Computed values

r2SCAN+rVV10 gives NaAuNpSe<sub>3</sub> (Cmcm, orthorhombic) a quadrupole coupling size (Au) of 137 MHz and a highest NQR line (Au) of 69.6 MHz.
r2SCAN meta-GGA gives TiV<sub>5</sub>Au<sub>2</sub> (P-4m2, tetragonal) a quadrupole coupling size (Au) of 22.5 MHz and a highest NQR line (Au) of 11.3 MHz.
r2SCAN meta-GGA predicts that NiAuSe<sub>2</sub> (R-3m, rhombohedral) has a quadrupole coupling size (Au) of 522 MHz and a highest NQR line (Au) of 261 MHz.
r2SCAN meta-GGA gives Ca<sub>2</sub>PdAuP<sub>2</sub> (P-6m2, hexagonal) a quadrupole coupling size (Au) of 614 MHz and a highest NQR line (Au) of 307 MHz.
r2SCAN meta-GGA predicts that Ti<sub>2</sub>AuAl<sub>3</sub> (R-3m, rhombohedral) has a quadrupole coupling size (Au) of 92.9 MHz and a highest NQR line (Au) of 46.5 MHz.
r2SCAN meta-GGA predicts that Cu<sub>2</sub>HgSiS<sub>4</sub> (I-42m, tetragonal) has a quadrupole coupling size (Hg) of 155 MHz and a highest NQR line (Hg) of 77.3 MHz.
r2SCAN+rVV10 predicts that BaAu<sub>2</sub>GeS<sub>4</sub> (I222, orthorhombic) has a quadrupole coupling size (Au) of 601 MHz, a highest NQR line (Au) of 301 MHz, a field gradient Vzz (Ge) of -0.042 ×10²¹ V/m², a field gradient's asymmetry (Ge) of 0.49, a quadrupole coupling size (Ge) of 0.199 MHz and a highest NQR line (Ge) of 0.032 MHz.
r2SCAN+rVV10 gives C<sub>9</sub>H<sub>14</sub>Cl<sub>3</sub>HgN (Ama2, orthorhombic) a quadrupole coupling size (Hg) of 233 MHz and a highest NQR line (Hg) of 125 MHz.